First-principles data

Task: estimate the r2SCAN+D3(BJ)-ATM result for v_V⁰ (next to 13 V and 1 Zn) in V7Zn (space group R-3m) (32-atom cell, Zn-rich).
Answer: ΔE_f 3.08 eV

Q: What does OFR2 give for a neutral V-on-Ge antisite in V6Ge2P (space group P31m) (27-atom cell, from the pure elements) (remark: doubtful: it includes the strain energy of another functional's geometry)?
A: The ΔE_f is 1.10 eV.